DFT results

- trigonal NbSn$_{4}$S$_{8}$Se$_{2}$ (P3m1): HSE06 hybrid DFT DOS near E$_{F}$ (about ±0.4 eV) 0.113 states/eV per atom
- orthorhombic Sc$_{4}$CSeS$_{2}$ (Cmmm): BLYP DOS near E$_{F}$ (about ±0.4 eV) 0.348 states/eV per atom
- 9R-BaRuO$_{3}$: MS1 DOS near E$_{F}$ (about ±0.4 eV) 0.583 states/eV per atom
- orthorhombic ordered Ir$_{2}$Si$_{0.5}$Ge$_{0.5}$ (Pmn2$_{1}$): TASK DOS near E$_{F}$ (about ±0.4 eV) 0.461 states/eV per atom
- trigonal ordered Sb$_{2}$Se$_{0.5}$S$_{0.5}$ (P$\bar{3}$m1), cell parameters taken from Bi$_{4}$SeS: rVV10 DOS near E$_{F}$ (about ±0.4 eV) 0.577 states/eV per atom
- tetragonal Ir$_{2}$NiCuAl$_{2}$ (P4mm): DFT (PBEsol) DOS near E$_{F}$ (about ±0.4 eV) 0.542 states/eV per atom
- rhombohedral Co$_{3}$AsO$_{8}$ (R$\bar{3}$m), at 10 GPa: r2SCAN meta-GGA (remark: doubtful: the average over energy may be far from the value at the Fermi level itself, and can even change the other way) DOS near E$_{F}$ (about ±0.4 eV) 0.525 states/eV per atom
- V15Fe (Cmmm), at 16 GPa: r2SCAN meta-GGA DOS near E$_{F}$ (about ±0.4 eV) 1.284 states/eV per atom
- tetragonal Nb$_{3}$W$_{4}$Mo (I4/mmm), at 10 GPa: SOGGA DOS near E$_{F}$ (about ±0.4 eV) 0.485 states/eV per atom
- tetragonal Eu$_{2}$Rh$_{2}$Al$_{8}$SiGe$_{3}$ (I4mm), at 4 GPa: r2SCAN meta-GGA DOS near E$_{F}$ (about ±0.4 eV) 0.456 states/eV per atom, maximum local spin moment 6.472 μB
- triclinic Y$_{2}$Au$_{2}$ZnHg$_{2}$ (P$\bar{1}$): DFT (PBEsol) (remark: doubtful: a label or description may not fit the structure that was computed) DOS near E$_{F}$ (about ±0.4 eV) 0.542 states/eV per atom, total-energy difference E − E(ordered Cm) -8.268 meV per atom
- rhombohedral Zr$_{2}$OsCo (R$\bar{3}$m): HISS (remark: not the ground state) DOS near E$_{F}$ (about ±0.4 eV) 0.373 states/eV per atom, maximum local spin moment 1.858 μB
- trigonal SnTa$_{3}$Se$_{6}$Te$_{2}$ (P3m1), at 4.5 GPa: vdW-DF-cx DOS near E$_{F}$ (about ±0.4 eV) 0.534 states/eV per atom
- monoclinic TiNiAl$_{6}$ (C2), -2.4% [100] uniaxial strain, lateral dimensions fixed: r2SCAN meta-GGA DOS near E$_{F}$ (about ±0.4 eV) 0.371 states/eV per atom, strain energy per atom 5.774 meV per atom, σ$_{uniaxial}$ (tensile > 0) -5.448 GPa
- orthorhombic Ti$_{5}$CrMn$_{6}$ (Immm), +3% [010] uniaxial strain, lateral dimensions fixed: BEEF-vdW DOS near E$_{F}$ (about ±0.4 eV) 1.040 states/eV per atom
- tetragonal CrPt$_{9}$Cu$_{2}$ (P4/mmm): DFT-LDA DOS near E$_{F}$ (about ±0.4 eV) 1.043 states/eV per atom, spin polarization near E$_{F}$ 15.65 %, maximum local spin moment 2.130 μB
- TaSTe (F-43m): vdW-DF-cx DOS near E$_{F}$ (about ±0.4 eV) 0.700 states/eV per atom
- monoclinic Co$_{3}$PdTe$_{8}$ (C2/m): MS-B86bl DOS near E$_{F}$ (about ±0.4 eV) 0.421 states/eV per atom
- tetragonal VCuCd$_{2}$ (P4/mmm): TM DOS near E$_{F}$ (about ±0.4 eV) 0.644 states/eV per atom, maximum local spin moment 2.375 μB
- Pb3Au2Zn2P4 (P-3m1), +2.4% shear strain between [11-20] and [0001]: DFT (PBEsol) DOS near E$_{F}$ (about ±0.4 eV) 0.197 states/eV per atom, strain energy per atom 1.133 meV per atom, shear stress component 0.706 GPa
- orthorhombic NbVTi$_{2}$O$_{8}$ (C222): DFT (PBEsol) DOS near E$_{F}$ (about ±0.4 eV) 0.385 states/eV per atom, spin polarization near E$_{F}$ 75.89 %, maximum local spin moment 1.495 μB
- trigonal BaRhPO$_{6}$ (P$\bar{3}$1c): vdW-DF-C09 DOS near E$_{F}$ (about ±0.4 eV) 0.605 states/eV per atom
- tetragonal Mn$_{4}$CoNi$_{15}$ (P4/mmm): r2SCAN meta-GGA DOS near E$_{F}$ (about ±0.4 eV) 0.695 states/eV per atom, spin polarization near E$_{F}$ -42.65 %, maximum local spin moment 3.598 μB
- Sn3In6Te11Se (Cm): DFT-LDA DOS near E$_{F}$ (about ±0.4 eV) 0.301 states/eV per atom
- W5MoN6 (P3m1), -2% biaxial strain in the (0001) plane: r2SCAN meta-GGA DOS near E$_{F}$ (about ±0.4 eV) 0.621 states/eV per atom, strain energy per atom 14.06 meV per atom, mean in-plane normal stress in the tension-positive convention -10.06 GPa
- rhombohedral WHf$_{3}$S$_{4}$Se$_{4}$ (R3m): AM05 DOS near E$_{F}$ (about ±0.4 eV) 0.380 states/eV per atom
- cubic Hf$_{3}$NbRh$_{12}$ (Im$\bar{3}$m), at 8 GPa: SOGGA11 DOS near E$_{F}$ (about ±0.4 eV) 0.803 states/eV per atom
- Cr2N (Pbcn): OFR2 DOS near E$_{F}$ (about ±0.4 eV) 1.136 states/eV per atom
- Nb2CoAl4 (Cm), spins ferromagnetic: DFT (PBEsol) DOS near E$_{F}$ (about ±0.4 eV) 0.601 states/eV per atom, spin polarization near E$_{F}$ -4.01 %, maximum local spin moment 0.413 μB
- triclinic WS$_{3}$ (P$\bar{1}$): r²SCAN+D3(BJ) DOS near E$_{F}$ (about ±0.4 eV) 0.220 states/eV per atom
- orthorhombic InBi$_{2}$Te$_{4}$ (Pbam): OFR2 DOS near E$_{F}$ (about ±0.4 eV) 0.351 states/eV per atom
- orthorhombic Mo$_{2}$WCo$_{5}$Ni$_{4}$ (Pmm2), at 6 GPa: vdW-DF-C09 DOS near E$_{F}$ (about ±0.4 eV) 1.109 states/eV per atom